At the HSE06-D3(BJ)//r2SCAN+rVV10 level, the ligand transfer F* + SiCl2(CH3)2 → Cl* + SiFCl(CH3)2, which hands Cl to a top Y atom (originally bonded to 3 O and 3 F) on surface-fluorinated bixbyite Y2O3(111) (F coverage: 3.1 atoms/nm²) (1.94 nm² cell) (remark: r2SCAN+rVV10 missed its lab check on barriers; the reagent may bind far more strongly at the surface's O) shows an activation barrier relative to the adsorbed state of 1.10 eV and an overall barrier including desorption (largest rise from any state to a later one) of 1.10 eV.